Computed values

Mo2SSe3 (space group P-1), neutral Mo interstitial, 24-atom cell, from the pure elements by MACE-MPA-0 (machine-learned potential) (remark: doubtful: it includes the strain energy of another functional's geometry) -> energy of formation 3.81 eV
Hf3Zr2CN4 (space group #8), neutral v_Zr center (next to 6 N), 30-atom host supercell, chemical potentials taken from the elemental phases by PBEsol -> energy of formation 3.06 eV
InGa3As4 (space group #38), neutral v_As center (next to 4 Ga), 32-atom host supercell, chemical potentials taken from the elemental phases by PBE -> energy of formation 3.11 eV
Ga4P3As (space group #115), neutral P_i center, 32-atom host supercell, chemical potentials taken from the elemental phases by PBE (remark: doubtful) -> energy of formation 3.35 eV
Ti2HfCN2 (space group #44), neutral v_N center (site 2 of 2), 30-atom host supercell, chemical potentials taken from the elemental phases by PBEsol -> energy of formation 2.78 eV
BeTiCTe (space group R3m), neutral Te vacancy, 28-atom cell, from the pure elements by PET-OMAD-S (machine-learned potential) -> energy of formation 1.05 eV
PbCdI4 (space group R-3m), neutral I vacancy (next to 3 Cd), 24-atom cell, from the pure elements by PBE+D3(BJ) -> energy of formation 3.06 eV
Hf2V2GeSi (space group #99), neutral Si_Ge center, 24-atom host supercell, chemical potentials taken from the elemental phases by PBEsol -> energy of formation -0.28 eV
ZrMoN2 (space group #187), neutral Mo_Zr center, 36-atom host supercell, chemical potentials taken from the elemental phases by PET-MAD-S 1.6 (machine-learned potential) -> energy of formation 1.81 eV
Ga7PAs4Sb2 (space group #8), neutral Sb_As center (site 2 of 4), 42-atom host supercell, chemical potentials taken from the elemental phases by LDA (remark: doubtful: it includes the strain energy of another functional's geometry) -> energy of formation 0.30 eV
TaMoN2 (space group P-6m2), neutral Mo vacancy, 36-atom cell, from the pure elements by LDA (remark: doubtful: it includes the strain energy of another functional's geometry) -> energy of formation -0.08 eV
Ge5Si (space group #4), neutral v_Ge center (site 2 of 4), supercell of 24 atoms, under germanium-rich conditions by revPBE (remark: doubtful) -> energy of formation 2.46 eV
W3MoS8 (space group P-6m2), neutral Mo-on-W antisite (site 2 of 2), 48-atom cell, from the pure elements by optB88-vdW (remark: doubtful: it includes the strain energy of another functional's geometry) -> energy of formation -0.28 eV
Sc4In3N7 (space group #12), neutral v_Sc center (site 1 of 2), 42-atom host supercell, chemical potentials taken from the elemental phases by PET-OMat-S+D3(BJ) (machine-learned potential) -> energy of formation 9.16 eV
niobium diselenide (NbSe2), neutral v_Se center in a sheet, supercell of 36 atoms, under niobium-rich conditions by PBEsol -> energy of formation 0.62 eV
TaNbRu6 (space group #123), neutral v_Ta center, 32-atom host supercell, chemical potentials taken from the elemental phases by PBEsol -> energy of formation 4.94 eV
bismuth telluroiodide (BiTeI) (space group #156), neutral H_i center, 27-atom host supercell, chemical potentials taken from the elemental phases by PBE+D3(BJ) (remark: doubtful) -> energy of formation 1.08 eV
TaMoSSe3 (space group P3m1), neutral Se-on-S antisite, 24-atom cell, from the pure elements by PBE+D3(BJ) -> energy of formation 0.38 eV
NbW3 (space group #123), neutral Nb_W center (next to 8 W), supercell of 32 atoms, under niobium-rich conditions by PET-MAD-S 1.6 (machine-learned potential) -> energy of formation 0.00 eV
CdZnGe2O6 (space group #146), neutral v_Cd center, 40-atom host supercell, chemical potentials taken from the elemental phases by SevenNet-0 (machine-learned potential) -> energy of formation 3.93 eV
Sr2ZrRuO6 (space group #87), neutral v_Sr center, 30-atom host supercell, chemical potentials taken from the elemental phases by r²SCAN -> energy of formation 5.92 eV
SrSe (space group I4/mmm), neutral H interstitial, under +3% of biaxial strain in the (001) plane, 32-atom cell, Sr-rich by SevenNet-l3i5 (machine-learned potential) -> energy of formation 0.99 eV
A-lanthanum oxide, neutral v_O center (6-fold site), supercell of 30 atoms, under lanthanum-rich conditions by SevenNet-l3i5 (machine-learned potential) -> energy of formation 0.74 eV
MoSeTe (space group #164), neutral F_i center, 24-atom host supercell, chemical potentials taken from the elemental phases by rev-vdW-DF2 -> energy of formation -0.73 eV